DFT results

Ca2Pd3Si (space group R-3m), Ge substituting for Si, 1 in 4 by r²SCAN+rVV10 -> substitution energy 0.07 eV
Mo1 N2 Zr1 (space group Pnma), B_N (next to 3 Mo and 3 Zr), 1 in 16 by r²SCAN -> substitution energy 1.35 eV